{"compound": "Mg2TcO4", "space_group": "No. 15", "method": "r2SCAN meta-GGA", "ΔH_f [eV per atom]": -2.36}
{"compound": "NaLu5C2O4", "space_group": "No. 12", "method": "r2SCAN meta-GGA", "ΔH_f [eV per atom]": -2.36}
{"compound": "FeTaO4", "space_group": "No. 13", "method": "DFT (PBE)", "volume [Å³ per atom]": 12.7}
{"compound": "Ho3S4", "space_group": "I-43d", "method": "DFT (PBE)", "remark": "4f moments left out", "magnetization M [μB/atom]": 0.00}
{"compound": "Tl2PrAg3Te4", "space_group": "No. 62", "method": "r2SCAN+rVV10", "crystallographic density D_x [g/cm^3]": 7.84, "decomposition energy (negative if stable) [meV per atom]": 10}
{"compound": "La2MnVO6", "space_group": "P21/c", "method": "DFT (PBE)", "calculated band-gap energy [eV]": 0.11}
{"compound": "Cs8Co2S5Cl3", "space_group": "Cm", "method": "r2SCAN+rVV10", "volume [Å³ per atom]": 35.4}
{"compound": "ZrGeF6", "space_group": "R3", "method": "r2SCAN meta-GGA", "volume [Å³ per atom]": 16.9}
{"compound": "N2O6I2", "space_group": "No. 5", "method": "HSE06 hybrid DFT", "calculated band-gap energy [eV]": 3.03}
{"compound": "KMgSb", "space_group": "No. 129", "method": "HSEsol", "calculated direct band gap [eV]": 1.89, "crystallographic density D_x [g/cm^3]": 3.29, "decomposition energy (negative if stable) [meV per atom]": -123}
{"compound": "KEu2InS4", "space_group": "I-42m", "method": "r2SCAN+U, with Eu²⁺ and U = 5 eV", "r2SCAN+U energy of the lowest unoccupied 4f state [eV]": 10.5, "position of the highest occupied 4f level (r2SCAN+U) [eV]": 0.3}
{"compound": "KLaO2", "space_group": "R-3m", "method": "r2SCAN meta-GGA", "crystallographic density D_x [g/cm^3]": 4.69, "decomposition energy (negative if stable) [meV per atom]": -112, "cohesion energy [eV per atom]": 5.48, "observed": "density = 4.68 g/cm³ (α-NaFeO2 type, powder, directly measured, not X-ray density)"}
{"compound": "Rb3GaP2", "space_group": "No. 71", "method": "HSE06 hybrid DFT", "calculated direct band gap [eV]": 1.68}
{"compound": "Sr3PbNiO6", "space_group": "No. 167", "method": "r2SCAN+U", "ΔH_f [eV per atom]": -2.29}
{"compound": "CsLi2AsS4", "space_group": "No. 121", "method": "HSE06 hybrid DFT", "calculated direct band gap [eV]": 3.13}
{"compound": "RbLu2TaO6", "space_group": "No. 4", "method": "PBEsol, from the elastic constants", "polycrystalline longitudinal sound velocity [km/s]": 5.19, "shear-wave speed in the polycrystal [km/s]": 2.89, "Debye characteristic temperature from elastic data [K]": 405}
{"compound": "YMg2Al", "space_group": "No. 63", "method": "DFT (PBE)", "crystallographic density D_x [g/cm^3]": 2.92, "cohesion energy [eV per atom]": 2.84, "total density of states (TDOS) at E_F [per eV per atom]": 0.45}
{"compound": "CoTcCl5", "space_group": "No. 12", "method": "r2SCAN+U+rVV10", "volume [Å³ per atom]": 22.3}
{"compound": "NiCrF6", "space_group": "No. 87", "method": "HSE06 hybrid DFT", "largest local moment [μB]": 1.77, "spontaneous magnetization [T]": 0.44, "FM stabilisation energy against the most favourable competing order [meV per magnetic atom]": 2}
{"compound": "KYSn", "space_group": "No. 62", "method": "DFT (PBE)", "volume [Å³ per atom]": 35.9}
{"compound": "NaCoSi", "space_group": "No. 129", "method": "r2SCAN meta-GGA", "crystallographic density D_x [g/cm^3]": 3.58, "cohesion energy [eV per atom]": 3.65, "total density of states (TDOS) at E_F [per eV per atom]": 0.23}
{"compound": "Be2SeI2", "space_group": "No. 119", "method": "vdW-DF-cx", "crystallographic density D_x [g/cm^3]": 4.65}
{"compound": "KPtTl2", "space_group": "R-3m", "method": "r2SCAN+rVV10", "ΔH_f [eV per atom]": -0.16}
{"compound": "CaCuPt2O6", "space_group": "No. 65", "method": "r2SCAN meta-GGA", "largest local moment [μB]": 0.57, "spontaneous magnetization [T]": 0.00, "FM stabilisation energy against the most favourable competing order [meV per magnetic atom]": -8}